Calculated properties

Si12C13P (I-4) was studied in r2SCAN, where its optical transmission window width above the lowest-energy plasmon equals 1.53 eV, its photon-energy span of the hyperbolic band equals 0.00 eV, its CIELAB chroma equals 9, its L* value equals 45, its color coordinate a* equals -3 and its CIELAB yellow-blue coordinate b* equals -9. Within r²SCAN+rVV10, Ni10Sm4As7 (P-6) is found to have a formation enthalpy of -0.9 eV atom⁻¹. Within r²SCAN+D3, TaZnSr2O6 (R-3) is found to have a formation enthalpy of -2.8 eV atom⁻¹. Zr2O (Pnnm) (spin-orbit: if heavy) was studied in r2SCAN, where its ρ(300 K) for 8 nm × 8 nm wire (r2SCAN, SOC-corrected where applicable) equals 42.0 μΩ-cm. LiRhPdSb (P4/nmm) was studied in r2SCAN, where its ρ equals 9.25 g/cc, its formation energy with respect to competing phases equals 9 meV/atom, its E_coh per atom equals 4.01 eV atom⁻¹ and its density of states at the Fermi energy equals 0.29 per eV per atom. Within r2SCAN, a ReWCsSiN6(110) slab (I4_1/a) is found to have a surface formation energy of 1.3 J/m². Within r2SCAN, Sn2InNi3 (P6/mmm) is found to have a ρ of 8.60 g/cc, a formation energy with respect to competing phases of -26 meV/atom, an E_coh per atom of 4.05 eV atom⁻¹ and a density of states at the Fermi energy of 0.33 per eV per atom. Within PBEsol, ZnBe4Te5 (R3m) (temperature: 300) is found to have a lattice thermal conductivity along the most conductive direction at room temperature from the Boltzmann transport equation with PBEsol of 28.36 W/m·K, an orientation-averaged κph at room temperature with all elements monoisotopic, from PBEsol Boltzmann transport of 29.57 W/m·K, a τ_4ph⁻¹/τ_tot⁻¹ of heat-carrying modes (300 K, BTE, PBEsol) of 14.0 %, a mean free path at which the normalised cumulative κph reaches 0.5 at room temperature in PBEsol BTE calculations of 95.7 nm, an a-axis lattice thermal conductivity at room temperature (BTE, PBEsol) of 28.36 W/m·K and a κL along b at room temperature (BTE, PBEsol) of 28.36 W/m·K. (OF2)(CF4) (Cmm2) was studied in HSE06+D3, where its volume per atom equals 17 Å3/atom. Fe2KCsSi2O8 (P2_1) was studied in r²SCAN+U+rVV10, where its total magnetic moment per atom equals 0.0 μB/atom. AlAsTe3 (C2/m) was studied in HSEsol, where its computed direct gap Eg^dir equals 0.70 eV, its computed band gap in the presence of spin-orbit coupling equals 0.45 eV, its ρ equals 5.84 g/cc and its formation energy with respect to competing phases equals 24 meV/atom. BeScSi (P4/nmm) was studied in r2SCAN, where its ρ(300 K) for 8 nm × 8 nm wire (r2SCAN, SOC-corrected where applicable) equals 42.5 μΩ-cm, its electron Drude lifetime τD at room temperature from r2SCAN, with spin–orbit correction if any equals 9.1 fs, its phonon-limited resistivity at 77 K from the Ziman formula (r2SCAN, including any spin-orbit correction) equals 3.21 μΩ-cm, its r2SCAN plasma energy including any spin-orbit correction equals 4.07 eV, its r2SCAN phonon-limited temperature coefficient of resistivity α at room temperature with any correction for spin-orbit coupling equals 0.416 % per K and its maximum-to-minimum directional resistivity ratio from r2SCAN with any spin-orbit coupling correction equals 1.45. Within r²SCAN+rVV10, mercury(I) perrhenate (P-1) is found to have a volume per atom of 17 Å3/atom. Within HSE06, Gd3PS3 (Pm-3m) is found to have a computed bandgap energy of 1.0 eV. MgSi8C8 (R-3m) (temperature: 300) was studied in r2SCAN, where its lattice thermal conductivity along the c axis at room temperature (BTE, r2SCAN) equals 48.35 W/m·K. MgTe (P63/mmc) (temperature: 300) was studied in r²SCAN+rVV10, where its lattice thermal conductivity along the c axis at room temperature (BTE, r2SCAN) equals 2.59 W/m·K. Within r²SCAN+U, iron aluminate (I4_1/amd) is found to have a highest magnetic moment on any atom of 3.31 Bohr magnetons, a magnetization of 0.00 T and a ferromagnetic stabilization energy relative to the lowest competing magnetic order of -15 meV per magnetic atom. Within r²SCANh, Si2P2Se (Imm2) is found to have a volume per atom of 21 Å3/atom. Within r2SCAN, SnBiSr2O6 (P2_1/c) is found to have a ρ of 6.88 g/cc, a formation energy with respect to competing phases of 43 meV/atom, an E_coh per atom of 4.81 eV atom⁻¹ and a density of states at the Fermi energy of 0.19 per eV per atom. WBO3 (R-3c) was studied in HSE06, where its computed bandgap energy equals 2.6 eV. Ga3SiO6 (R-3) was studied in r2SCAN, where its photon-energy span of the hyperbolic band equals 0.41 eV, its CIELAB chroma equals 58, its L* value equals 48, its color coordinate a* equals 37, its CIELAB yellow-blue coordinate b* equals 44 and its α_sol (flat surface) equals 60 %. Within HSE06, Pt2PdMnO6 (Cmmm) (temperature: 300) (remark: without scattering by spins) is found to have a κL along the highest-κL direction (BTE, HSE06, 300 K) of 43.37 W/m·K, a Tr(κL)/3 of the isotope-pure crystal at room temperature from the phonon Boltzmann equation with HSE06 of 31.37 W/m·K, a κL along a at room temperature (HSE06, BTE) of 29.27 W/m·K, a lattice thermal conductivity along the b axis at room temperature from the Boltzmann transport equation with HSE06 of 19.66 W/m·K and a phonon thermal conductivity along c at room temperature from Boltzmann transport calculations with the HSE06 hybrid functional of 43.37 W/m·K. Within r2SCAN, Al20Rh5YSr4Si10 (P4/m) is found to have a computed bandgap energy of 0.0 eV. NiNb4Zr4 (Cmcm) was studied in linear response in PBEsol (remark: relaxed again into space group Fmmm), where its λ equals 1.17.